Formula	Symmetry	Method	Remark	net magnetic moment μ [μB per atom]
CaNi2Al3	P6/mmm	r2SCAN	-	0.00
TlV2O5	Cc	r2SCAN	-	0.00
YCr(BO3)2	R-3	PBE	-	0.00
CsLu3O5	Cmcm	r2SCANh	-	0.00
sodium metaperiodate	P21/c	HSE06	-	0.00
sodium tetrathioantimonate	P42/nmc	r2SCAN	-	0.00
CdIrF6	R-3	r2SCAN	the magnetic order is undecided	0.12
SnSO4	P21/m	r2SCAN+rVV10	-	0.00
Co7Pt	Fm-3m	r2SCAN	-	1.73
TlV5S8	C2/m	PBEsol	-	0.07
CaCuMn2O6	Cmmm	r2SCAN+U	-	0.50
NaLi3TiSe4	P-43m	HSEsol	-	0.00